Simulation summary

Li$_2$NiW$_2$O$_8$ in P$\bar{1}$, under biaxial strain of -1% in the (010) plane / PBE / total magnetic moment per atom: 0.15 μ_B/atom
RuIrAg2Al5 in Pmm2 / PBE / total magnetic moment per atom: 0.09 μ_B/atom
Fe$_2$PCl in P4mm, using the Mn$_2$PCl cell parameters / r2SCAN / total magnetic moment per atom: 0.00 μ_B/atom
HfZrCrN$_3$ in P3m1 / SCAN (remark: not the ground state) / total magnetic moment per atom: 0.36 μ_B/atom
Mn$_3$FePd$_3$Ni in Imm2, -1.5% uniaxial deformation along [100] / PBE (remark: not the ground state) / total magnetic moment per atom: 2.02 μ_B/atom
RbCrW$_2$O$_8$ in P$\bar{3}$m1 / r2SCAN / total magnetic moment per atom: 0.25 μ_B/atom
tetragonal perovskite SRO in I4/mcm, -3% (001) biaxial strain, out-of-plane dimension fixed / r2SCAN / total magnetic moment per atom: 0.40 μ_B/atom [lab value: unstrained SrRuO3 (orthorhombic perovskite, Pnma): saturation moment per atom = 0.28 μB]
LiCrMo$_2$O$_8$ in P$\bar{1}$ / r2SCAN / total magnetic moment per atom: 0.25 μ_B/atom
As2FeGaO6 in R3 / PBEsol / total magnetic moment per atom: 0.50 μ_B/atom
VPtSi in F$\bar{4}$3m, using the VCoSi cell parameters / LDA / total magnetic moment per atom: 0.00 μ_B/atom
Fe$_7$CoMnNi$_5$ in P4mm / PBEsol (remark: doubtful) / total magnetic moment per atom: 1.32 μ_B/atom
Mn2SeTe in P2/m / PBE / total magnetic moment per atom: 0.00 μ_B/atom